First-principles data

DFT-HSE06 gives CuIn3Ni2 [P-3m1] a DOS near EF (about ±0.2 eV) of 0.228 states/eV per atom, a VRH shear modulus G of 42.62 GPa, a polycrystalline Young's modulus (Hill) of 114.1 GPa, an elastic stiffness coefficient c11 of 184.7 GPa, an elastic stiffness coefficient c12 of 89.44 GPa and an elastic stiffness coefficient c13 of 79.97 GPa.

BEEF-vdW gives IrNi5 [Cmmm] (-2.25% biaxial strain in the (010) plane) a magnetic moment of 0.62 Bohr magnetons per atom.